First-principles data

According to r2SCAN+rVV10//rev-vdW-DF2, the reaction CH3OH* → CH3O* + H* on Ru(0001) precovered with 2.0 CH2CHCHCH2 per nm² (1.02 nm² cell) (remark: the same calculation in rev-vdW-DF2 missed its lab check on clean surfaces' barriers; any barrier to entering the layer is left out) has a transition-state energy referenced to the vapour-phase reactant of -0.16 eV.

At the RPBE//rev-vdW-DF2 level, (CH3)3CN ligand loss, Mo((CH3)3CN)2(N(CH3)2)2* → Mo((CH3)3CN)(N(CH3)2)2* + (CH3)3CN*, on the (321) surface of molybdenum carrying 9.0 preadsorbed NH per nm² (A = 1.67 nm²) (remark: the barrier may be far too high, as the path may not begin at the reactant's lowest pose; the layer rearranges into a higher form than its reference, and a lower one may exist; the search may have missed a lower arrangement of the layer; DFT didn't follow the whole path) shows a transition-state energy referenced to the vapour-phase reactant of 4.04 eV.

According to rev-vdW-DF2, the reaction Ir(C2H4)2(acac)* → Ir(C2H4)(acac)* + C2H4* on Ir(111) precovered with 5.0 C2H5 per nm² (1.61 nm² cell, acac: acetylacetonate) (remark: this method missed its lab check on clean surfaces' barriers; any barrier to entering the layer is left out; DFT didn't follow the whole path) has a transition-state energy referenced to the vapour-phase reactant of 1.20 eV.

According to RPBE//rev-vdW-DF2, HCOOH(ads) → HCOO(ads) + H(ads) on Me-amd-precovered (2.5 nm⁻²) Rh(111) (1.57 nm² cell, Me-amd: N,N'-dimethylacetamidinate) (remark: any barrier to entering the layer is left out) has a transition-state energy referenced to the vapour-phase reactant of 0.58 eV.